Calculated properties

According to rev-vdW-DF2//r2SCAN+rVV10, the reaction Sc(Me2amd)2* + F* → Sc vacancy + ScF(Me2amd)2(g) (Me2amd = N,N'-dimethylacetamidinate) at a top Sc atom (originally bonded to 5 F) on ScF3(100), fivefold site (1.62 nm^2 surface supercell) (remark: not checked against measurements; a state may be metastable; crowded by its periodic images; the vacancy's form may be peculiar to r2SCAN+rVV10) has an E_des of the etch product of 4.12 eV. At the ωB97M-V//r2SCAN+rVV10 level, the reaction O-H* + Hf(MeCp)2Me(OMe) → O-Hf(MeCp)2Me* + MeOH (Hf(MeCp)2Me(OMe) = methoxo(methyl)bis(methylcyclopentadienyl)hafnium) at a full inhibitor layer of (dimethylamino)trimethylsilane (bound by SiMe3(NMe2) + H* → SiC3H9* + C2H7N; 2.8 per nm²) on amorphous SiO2 with 4.1 OH per nm² (1.45 nm² cell) (remark: not checked against measurements; a higher saddle may lie on the way; one patch of a glass that a learned potential made; the slab has a lower form) shows an energy of the transition state with respect to the separated reactants of 2.02 eV, a transition-state energy relative to the adsorbed state of 2.86 eV and a ΔETS = ETS(with inhibitor) − ETS(without inhibitor), best site on each surface of 2.94 eV. At the DD-PBE0 on HSE06 geometries level, the vacancy–sulfur complex (VSi–SSi) in diamond cubic silicon (Fd-3m, No. 227) (charge +1, spin 1/2, about Cs symmetry, nucleus: Si with 3 Si at 2.34 Å, with the most spin) (remark: the isotropic part lacks core polarization) shows an isotropic hyperfine interaction with the ²⁹Si nucleus of -264 MHz and a ²⁹Si anisotropic hyperfine parameter b (with A∥ = a + 2b) of -52.0 MHz. According to rev-vdW-DF2//r2SCAN+rVV10, the reaction AlEt3 → AlEt2* + Et* (AlEt3 = triethylaluminium) at a full inhibitor layer of aniline (bound by aniline → C6H6N* + ½ H2; 1.9 per nm²), less one molecule per cell, on Ru(0001) (clean surface) (simulation cell cross-section 1.57 nm²) (remark: not checked against measurements) has a reaction energy before product desorption, relative to the separated reactants of -2.44 eV.